{"compound": "RuAsN", "space_group": "Pmn21", "system": "(100) surface, 8.5 Å film", "method": "DFT (PBEsol)", "surface energy [J/m2]": 1.68}
{"compound": "InSn2", "space_group": "P21", "system": "(001) surface, 9.0 Å film", "method": "DFT (PBE)", "surface energy [J/m2]": 0.36}
{"compound": "NaSnP(11-20) surface", "space_group": "P63mc", "system": "9.8 Å film", "method": "DFT (PBE)", "surface energy [J/m2]": 0.60}
{"compound": "tetragonal silver gallium sulfide(110) surface", "system": "8.2 Å film", "method": "PW91", "remark": "doubtful: it includes the strain energy of another functional's geometry", "surface energy [J/m2]": 0.35}
{"compound": "C14 Be2V(10-10) surface", "system": "7.5 Å film", "method": "DFT (PBE)", "remark": "doubtful: it includes the strain energy of another functional's geometry", "surface energy [J/m2]": 3.21}
{"compound": "HgZnF4(100) surface", "space_group": "Cmmm", "system": "10.5 Å film", "method": "PET-MAD-S 1.6 (machine-learned potential)", "surface energy [J/m2]": 0.41}
{"compound": "cadmium(111) surface", "space_group": "Fm-3m", "system": "22.7 Å film", "method": "DFT (PBEsol)", "remark": "doubtful", "surface energy [J/m2]": 0.47, "observed": "Cd (phase not stated): mean surface energy = 0.67 J/m² (573 K)"}
{"compound": "B2 CoFe", "space_group": "Pm-3m", "system": "(110) surface, 8.0 Å film", "method": "DFT (PBE)", "surface energy [J/m2]": 2.31}
{"compound": "Mg3ZnO4(110) surface", "space_group": "P4/mmm", "system": "10.7 Å film", "method": "PET-OMAD-S+D3(BJ) (machine-learned potential)", "surface energy [J/m2]": 1.38}
{"compound": "PbCdSTe", "space_group": "R3m", "system": "(11-20) surface, 4.3 Å film", "method": "PET-MAD-S 1.6 (machine-learned potential)", "surface energy [J/m2]": 0.15}
{"compound": "LaCeO2Te", "space_group": "I4mm", "system": "(100) surface, 4.1 Å film", "method": "DFT (PBE)", "surface energy [J/m2]": 0.63}
{"compound": "φ-AgIn2(101) surface", "system": "4.4 Å film", "method": "r2SCAN meta-GGA", "remark": "doubtful: it includes the strain energy of another functional's geometry", "surface energy [J/m2]": 0.61}
{"compound": "TiCoSi4(010) surface", "space_group": "Amm2", "system": "5.2 Å film", "method": "MACE-MPA-0 (machine-learned potential)", "remark": "doubtful: the cell's symmetry or starting geometry may have kept it from a lower structure", "surface energy [J/m2]": 1.41}
{"compound": "Mn", "space_group": "Fm-3m", "system": "(001) surface, 10.5 Å film", "method": "DFT (PBEsol)", "remark": "doubtful", "surface energy [J/m2]": 4.13}
{"compound": "CdZn2S2Se(100) surface", "space_group": "Imm2", "system": "4.0 Å film", "method": "DFT (PBE)", "surface energy [J/m2]": 0.26}
{"compound": "TiSnSe4(110) surface", "space_group": "Imma", "system": "5.3 Å film", "method": "r2SCAN meta-GGA", "remark": "doubtful: it includes the strain energy of another functional's geometry", "surface energy [J/m2]": 0.25}
{"compound": "Ge4Si3C(11-20) surface", "space_group": "R3m", "system": "7.5 Å film", "method": "PET-OMat-S (machine-learned potential)", "surface energy [J/m2]": 0.62}
{"compound": "ilmenite lithium niobate(0001) surface", "system": "18.9 Å film", "method": "PW91", "remark": "doubtful: it includes the strain energy of another functional's geometry", "surface energy [J/m2]": 0.40}
{"compound": "AuCuSn2(001) surface", "space_group": "Pnnm", "system": "4.3 Å film", "method": "DFT (PBEsol)", "surface energy [J/m2]": 0.86}
{"compound": "scotlandite (lead sulfite)", "system": "(010) surface, 8.0 Å film", "method": "MACE-MPA-0 (machine-learned potential)", "surface energy [J/m2]": 0.26}
{"compound": "ZrTi4N5(001) surface", "space_group": "Immm", "system": "15.2 Å film", "method": "optB88-vdW", "remark": "doubtful: it includes the strain energy of another functional's geometry", "surface energy [J/m2]": 2.96}
{"compound": "aluminum tantalate(110) surface", "space_group": "I41md", "system": "4.6 Å film", "method": "PET-OMAD-S (machine-learned potential)", "surface energy [J/m2]": 1.21}
{"compound": "TiMoCo2Si2(010) surface", "space_group": "Pmc21", "system": "6.9 Å film", "method": "DFT (PBEsol)", "surface energy [J/m2]": 3.09}
{"compound": "V3B2", "space_group": "P4/mbm", "system": "(100) surface, 11.5 Å film", "method": "DFT (PBE)", "surface energy [J/m2]": 3.94}
{"compound": "YScInN3", "space_group": "Imm2", "system": "(010) surface, 4.7 Å film", "method": "SevenNet-l3i5 (machine-learned potential)", "surface energy [J/m2]": 0.78}
{"compound": "TiNiSi2(100) surface", "space_group": "Pmmn", "system": "3.8 Å film", "method": "DFT-LDA", "remark": "doubtful: it includes the strain energy of another functional's geometry", "surface energy [J/m2]": 1.73}
{"compound": "CaBi2(001) surface", "space_group": "Cmcm", "system": "6.8 Å film", "method": "r2SCAN meta-GGA", "surface energy [J/m2]": 0.66}
{"compound": "In2AlPAs2(010) surface", "space_group": "Cm", "system": "6.3 Å film", "method": "DFT (PBE)", "surface energy [J/m2]": 0.60}
{"compound": "ZnSb2", "space_group": "Pa-3", "system": "(001) surface, 16.4 Å film", "method": "PET-OMat-S (machine-learned potential)", "surface energy [J/m2]": 0.17}
{"compound": "LaMn2Si2", "space_group": "I4/mmm", "system": "(101) surface, 11.3 Å film", "method": "revPBE", "remark": "doubtful: it includes the strain energy of another functional's geometry", "surface energy [J/m2]": 1.58}
{"compound": "Ta2WRu(110) surface", "space_group": "P4/mmm", "system": "6.7 Å film", "method": "WC", "remark": "doubtful: it includes the strain energy of another functional's geometry", "surface energy [J/m2]": 3.25}
{"compound": "LiSbSe2(010) surface", "space_group": "P21/m", "system": "17.2 Å film", "method": "rev-vdW-DF2", "remark": "doubtful: it includes the strain energy of another functional's geometry", "surface energy [J/m2]": 0.21}